Computed values

At the rev-vdW-DF2 level, the reaction Mo((CH3)3CN)2(N(CH3)2)2* → Mo((CH3)3CN)2(N(CH3)2)* + N(CH3)2* on Mo(321) precovered with 7.8 O per nm² (A = 1.67 nm²) (remark: the layer rearranges into a higher form than its reference, and a lower one may exist) shows a d(Mo–N) at the transition state for the bond being cleaved of 2.89 Å, a magnitude of the TS imaginary frequency with the slab atoms held fixed of 147 1/cm, a net charge on the adsorbate at the saddle point (Bader partitioning) of -1.31 e and a change in forward activation energy on including zero-point energy of -0.01 eV.